Task: estimate the TASK on r2SCAN geometries result for In-doped Zn2SnO4 (P4122), 6.25% In_Zn, 1.5×10²¹ cm⁻³ (periodic array of neutral dopants, site beside 6 O, at the undoped r2SCAN lattice, site symmetry 2, no spin-orbit coupling) (remark: not checked against measurements; another form is close in energy, and other methods may prefer it).
Answer: Fermi energy E_F above the conduction-band minimum (CBM) 1.296 eV

Q: What does TASK on r2SCAN geometries give for β-Ga2O3 (C2/m) with Nb on 1.67% of the Ga sites (6.3×10²⁰ cm⁻³) (periodic array of neutral dopants, site beside 6 O, at the undoped r2SCAN lattice, site symmetry m, no spin-orbit coupling) (remark: not checked against measurements; dopant states pin the Fermi level, so the carrier count is an estimate)?
A: The Fermi energy measured from the bottom of the conduction band for rigid filling of the undoped host bands with as many electrons is 0.503 eV and the N(E_F) of the undoped host with rigid bands filled to the same electron concentration is 1e+21 per eV per cm³.

Q: What does TASK on r2SCAN geometries give for Zn2SnO4 (P4122) with F on 6.25% of the O sites (3.1×10²¹ cm⁻³) (periodic array of neutral dopants, site beside 3 Zn and 1 Sn, at the undoped r2SCAN lattice, site symmetry 1, no spin-orbit coupling) (remark: not checked against measurements; another form is close in energy, and other methods may prefer it; the Fermi level is uncertain)?
A: The Fermi energy E_F above the conduction-band minimum (CBM) is 1.724 eV.

Q: What does HSE06 on r2SCAN+rVV10 geometries give for 2H-WSe2 (P63/mmc) with Cl on 2.08% of the Se sites (6.7×10²⁰ cm⁻³) (bulk layered crystal, periodic array of neutral dopants, at the undoped r2SCAN+rVV10 lattice, no spin-orbit coupling) (remark: not checked against measurements; the sampled k-points may miss some valleys)?
A: The E_F relative to the CB edge (undoped host, equal number of excess electrons, jellium countercharge) is 0.174 eV.